Q: What does optPBE-vdW give for Bi at the Ti position (BiTi) in L12 Rh$_{3}$Ti (x_Bi = 11.1%)?
A: The density of states within about 0.4 eV of the Fermi energy is 0.882 states/eV per atom.

Task: estimate the r²SCAN result for the (001) surface of YCu3P2 (C2/m) (6.3 Å film).
Answer: work function 2.42 eV

Q: What does r²SCAN give for a neutral Li interstitial ($\mathrm{Li_{i}}$) in Zn$_{7}$CdS$_{6}$Te$_{2}$ (Cm) (relative to the pure elements, supercell of 32 atoms)?
A: The formation enthalpy is 0.67 eV.

Task: estimate the r²SCAN+SOC result for Hf3Ge2 (P4/mbm).
Answer: density of states within about 0.2 eV of the Fermi energy 0.609 states/eV per atom

Q: What does HSEsol give for Ir4Cu (I4/m)?
A: The calculated energy gap is 0.00 eV.

Q: What does HSE give for a neutral Sc vacancy in ScTiSnN (P-3m1) (32-atom cell)?
A: The density of states within about 0.4 eV of the Fermi energy is 0.453 states/eV per atom.

Q: What does r²SCAN give for the (100) surface of Fe5Ni7 (C2/m) (5.3 Å film)?
A: The E$_{surf}$ is 2.53 J/m2.

Q: What does WC give for Mo2Cr3Fe (R-3m)?
A: The density of states within about 0.4 eV of the Fermi energy is 1.371 states/eV per atom.

Q: What does r²SCAN give for a neutral Zn vacancy (next to 4 Te) in MgZn3SeTe3 (Cm) (32-atom cell)?
A: The calculated widest DOS gap near the Fermi level E$_{F}$ is 1.426 eV and the calculated energy of the lowest unoccupied state relative to the highest occupied state is 0.000 eV.

Task: estimate the r²SCAN result for Sn$_{3}$Sc$_{8}$GeN$_{2}$ (Amm2).
Answer: V/N 19.9 A^3/atom

Task: estimate the MACE-MPA-0 (machine-learned potential) result for the (110) face of Al$_{3}$NiCoRh (P4mm) (6.2 Å thick layer).
Answer: E$_{surf}$ 1.77 J/m2

Q: What does MS-B86bl give for Mg2ZnCdS4 (Cm)?
A: The ΔE$_{f}$ is -1.03 eV per atom.

Q: What does MACE-MPA-0 (machine-learned potential) give for Sc6Al2PO11 (P1) (far pair)?
A: The pair interaction energy (negative = attractive) is 0.374 eV.

Task: estimate the GGA-PBEsol result for the (010) face of Mg$_{2}$GeO$_{4}$ (Pbam) (9.0 Å thick layer).
Answer: ionization energy 6.48 eV

Q: What does r²SCAN+SOC give for Sn$_{2}$Ca$_{6}$NF (Fm-3m)?
A: The ΔE$_{f}$ is -1.44 eV per atom.

Q: What does HSE give for ZrLiCsF$_{6}$ (P312)?
A: The V/N is 19.0 A^3/atom.

Q: What does r²SCAN give for Ni$_{3}$Co (R-3m)?
A: The cell length a is 4.933 Å, the lattice parameter c is 6.039 Å, the ρ$_{calc}$ is 9.197 g/cc, the average nearest-neighbor distance is 2.466 Å and the mean Co–neighbor distance (12 nearest neighbors) is 2.466 Å.

Task: estimate the HSE result for Tl$_{2}$SrBaI$_{6}$ (R3).
Answer: ΔE$_{f}$ -1.53 eV per atom

Q: What does vdW-DF-cx give for Zn at the Al position (ZnAl) (site 2 of 2) in Al$_{3}$Nb$_{2}$Hf$_{4}$C$_{3}$ (C2/c) (1-in-6 replacement)?
A: The density of states within about 0.4 eV of the Fermi energy is 0.378 states/eV per atom.

Task: estimate the r²SCAN result for Au at the Ni position (AuNi) (site 3 of 3) in Ni$_{7}$Nb (P-6m2) (1-in-21 replacement).
Answer: cell length a 5.082 Å, lattice parameter c 4.135 Å, average bond length at the dopant site (12 nearest neighbors) 2.608 Å and relative change in mean atomic volume 2.773 %

Q: What does GGA-PBEsol give for the (100) face of Al$_{2}$Co$_{3}$B$_{2}$ (Cmmm) (5.8 Å thick layer) (remark: doubtful: the cells may differ in a second way, such as a distortion that only some of them made, so their differences needn't come from the stated change)?
A: The total magnetic moment per atom is 0.11 μB per atom.

Task: estimate the MACE-MPA-0 (machine-learned potential) result for the (10-10) face of SnGe (P6$_{3}$mc) (hydrogen-terminated film, 7.5 Å thick).
Answer: excess energy per unit surface area vs. the bulk and free H$_{2}$ molecules 0.336 J/m2

Q: What does r²SCAN give for NiPt$_{4}$Co$_{2}$Fe$_{3}$ (Pmm2)?
A: The V/N is 13.2 A^3/atom.

Q: What does GGA-PBEsol give for Ru substituting for Co (site 2 of 4) in Rh3Co7 (P-6m2) (4.76% Ru)?
A: The density of states within about 0.4 eV of the Fermi energy is 1.251 states/eV per atom, the spin polarization near E$_{F}$ is -5.23 %, the total spin magnetic moment of the cell is 36.96 μB and the maximum local spin moment is 1.802 μB.

Task: estimate the HSE result for Mn at the W position (MnW) in wolframite-type WZnO$_{4}$ (1-in-4 replacement).
Answer: calculated widest DOS gap near the Fermi level E$_{F}$ 2.514 eV, calculated energy of the lowest unoccupied state relative to the highest occupied state 2.514 eV, total spin magnetic moment of the cell 1 μB and maximum local spin moment 2.667 μB

Q: What does GGA-PBEsol give for Pb substituting for In (12-fold site) in ScPdIn2 (C2/m) (1 in 16)?
A: The energy of substitution is 0.27 eV.

Task: estimate the BEEF-vdW result for the (110) face of NiRuSc$_{2}$ (P4/mmm) (11.2 Å thick layer).
Answer: density of states within about 0.2 eV of the Fermi energy 0.694 states/eV per atom

Task: estimate the r²SCAN result for the (100) face of Zn$_{2}$Rh$_{2}$Y (P4/mbm) (7.2 Å thick layer).
Answer: density of states within about 0.2 eV of the Fermi energy 0.462 states/eV per atom

Task: estimate the r²SCAN result for a slab cut parallel to the (010) plane of Fe$_{2}$C (thickness ≈ 10 Å).
Answer: density of states within about 0.2 eV of the Fermi energy 0.535 states/eV per atom, spin polarization near E$_{F}$ -27.47 % and maximum local spin moment 3.055 μB

Task: estimate the GGA-PBEsol result for the (001) face of rutile MgF$_{2}$ (13.8 Å thick layer).
Answer: E$_{surf}$ 1.03 J/m2

Task: estimate the MACE-MPA-0 (machine-learned potential) result for Mg4Au5Al (P4/mmm).
Answer: ΔE$_{f}$ -0.55 eV per atom

Task: estimate the GGA-PBEsol result for Sn$_{2}$InAu$_{8}$ (C2/m).
Answer: ΔE$_{f}$ -0.07 eV per atom